Simulation summary

Compound, Symmetry, System, Method, Result
MgCd2O3, Cmc21, temperature: 300, Boltzmann equation in the hybrid HSE06, "average lattice thermal conductivity at 300 K from the Boltzmann transport equation (HSE06) 11.04 W/(m K); κL along the lowest-κ direction at 300 K (HSE06, BTE) 9.05 W/(m K); ratio of largest to smallest principal lattice thermal conductivity at 300 K from the phonon Boltzmann equation at the HSE06 level 1.46; mean frequency-normalised phonon linewidth at 300 K from HSE06 Boltzmann transport 1.21 %; fractional contribution of the wave-like channel to κph at T = 300 K (BTE, HSE06 force constants) 1.44 %"
Ca5V3O13, P63/m, -, "a learned potential, harmonic, on a structure that the potential relaxed and DFT didn't", "minimum optical mode frequency at Γ from a machine-learning force field (MLFF, imaginary modes negative) -21 cm⁻¹; highest Γ-point phonon frequency without LO-TO splitting (machine-learning potential) 943 cm⁻¹; MLIP-predicted frequency of the softest cell-doubling mode (negative for an unstable mode) 25 cm⁻¹; wavenumber of the largest imaginary mode from a machine-learned force field (written as negative, 0 if absent) -21 cm⁻¹; MLIP maximum phonon frequency 943 cm⁻¹"
CuCrTiSe4, Imma, -, "Meep, on r2SCAN", WGP extinction ratio at 365 nm 25.7 dB; WGP transmittance at 365 nm 66 %
Hf3Ag4, I4/mmm, -, r2SCAN, average volume per atom 18.9 Å^3/atom